{"compound": "Hg6BaK", "space_group": "P-6m2, No. 187", "system": "(0001) facet", "method": "r2SCAN meta-GGA", "surface energy [J/m2]": 0.36}
{"compound": "Cu2RaO2", "space_group": "I4_1/amd, No. 141", "system": "(101) facet", "method": "r2SCAN meta-GGA", "surface energy [J/m2]": 0.77}
{"compound": "FeCoB2", "space_group": "P21/m", "system": "(210) surface", "method": "r2SCAN meta-GGA", "surface energy [J/m2]": 2.13}
{"compound": "GaCoTc", "space_group": "I4mm, No. 107", "system": "(102) facet", "method": "r2SCAN meta-GGA", "surface energy [J/m2]": 2.04}
{"compound": "GaAuZr", "space_group": "P-6m2, No. 187", "system": "(20-23) facet", "method": "r2SCAN meta-GGA", "surface energy [J/m2]": 1.73}
{"compound": "tetragonal silicon disulfide", "system": "(110) facet", "method": "r2SCAN meta-GGA", "surface energy [J/m2]": 0.67}
{"compound": "ZrNiAl", "space_group": "P-62m", "system": "(11-20) surface, no spin", "method": "r2SCAN meta-GGA", "surface energy [J/m2]": 2.11}
{"compound": "AlBaLiF6", "space_group": "P2_1/c, No. 14", "system": "(011) facet", "method": "r2SCAN meta-GGA", "surface energy [J/m2]": 0.54}
{"compound": "Bi2SeS2", "space_group": "Pnma, No. 62", "system": "(100) facet", "method": "r2SCAN+D4", "surface energy [J/m2]": 0.23}
{"compound": "Tl2Mg5Ba", "space_group": "Immm, No. 71", "system": "(011) facet", "method": "r2SCAN meta-GGA", "surface energy [J/m2]": 0.71}
{"compound": "Ni16MgLa2", "space_group": "R3m, No. 160", "system": "(11-23) facet", "method": "r2SCAN meta-GGA", "surface energy [J/m2]": 1.81}
{"compound": "Zn5Y2Si", "space_group": "Cmcm, No. 63", "system": "(150) facet", "method": "r2SCAN meta-GGA", "surface energy [J/m2]": 1.35}
{"compound": "Ga3Lu5", "space_group": "P6_3/mcm, No. 193", "system": "(21-31) facet", "method": "r2SCAN meta-GGA", "surface energy [J/m2]": 1.35}
{"compound": "In2CaP2", "space_group": "P6_3/mmc, No. 194", "system": "(20-21) facet", "method": "r2SCAN+rVV10", "remark": "may be polar", "surface energy [J/m2]": 0.98}
{"compound": "CrVSi4", "space_group": "P2, No. 3", "system": "(12-2) facet", "method": "r2SCAN meta-GGA", "surface energy [J/m2]": 1.95}
{"compound": "Zn8TeSe7", "space_group": "P-4m2, No. 115", "system": "(110) facet", "method": "r2SCAN meta-GGA", "surface energy [J/m2]": 0.56}
{"compound": "CuPt-ordered Ga2AsP", "space_group": "R3m, No. 160", "system": "(11-20) facet", "method": "r2SCAN+rVV10", "surface energy [J/m2]": 0.93}
{"compound": "PbGa2O4", "space_group": "Ama2", "system": "(100) surface", "method": "r2SCAN meta-GGA", "surface energy [J/m2]": 0.84}
{"compound": "Al2CuAgTe4", "space_group": "I-4, No. 82", "system": "(132) facet", "method": "r2SCAN meta-GGA", "surface energy [J/m2]": 0.47}
{"compound": "AlGaP2", "space_group": "P-4m2, No. 115", "system": "(210) facet", "method": "r2SCAN+rVV10", "surface energy [J/m2]": 1.37}
{"compound": "CuHfSiAs", "space_group": "P4/nmm, No. 129", "system": "(111) facet", "method": "r2SCAN meta-GGA", "surface energy [J/m2]": 1.52}
{"compound": "Ti4N", "space_group": "Cmmm", "system": "(110) surface", "method": "r2SCAN meta-GGA", "surface energy [J/m2]": 2.19}
{"compound": "Cu3Li2", "space_group": "P-1, No. 2", "system": "(010) facet", "method": "r2SCAN meta-GGA", "surface energy [J/m2]": 0.98}
{"compound": "chalcopyrite cadmium silicon arsenide", "system": "(110) facet", "method": "r2SCAN+rVV10", "surface energy [J/m2]": 0.76}
{"compound": "GaCo6Mn5", "space_group": "Cmmm, No. 65", "system": "(132) facet", "method": "r2SCAN meta-GGA", "surface energy [J/m2]": 2.31}
{"compound": "Ni16MgSr2", "space_group": "R3m, No. 160", "system": "(11-23) facet", "method": "r2SCAN meta-GGA", "surface energy [J/m2]": 1.59}
{"compound": "BiCuOTe (bismuth copper oxytelluride)", "space_group": "P4/nmm, No. 129", "system": "(100) facet", "method": "r2SCAN+rVV10", "surface energy [J/m2]": 0.57}
{"compound": "WFeB", "space_group": "Pnma", "system": "(210) surface", "method": "r2SCAN meta-GGA", "surface energy [J/m2]": 3.10}
{"compound": "SrCd2Ga2", "space_group": "I4/mmm", "system": "(112) surface", "method": "r2SCAN meta-GGA", "surface energy [J/m2]": 0.82}
{"compound": "Zn3SeS2", "space_group": "Cc, No. 9", "system": "(33-1) facet", "method": "r2SCAN meta-GGA", "surface energy [J/m2]": 0.50}
{"compound": "TiMo", "space_group": "Cmmm", "system": "(001) surface", "method": "r2SCAN meta-GGA", "surface energy [J/m2]": 2.56}
{"compound": "AlLa3Ge", "space_group": "Pmc2_1, No. 26", "system": "(011) facet", "method": "r2SCAN meta-GGA", "surface energy [J/m2]": 1.01}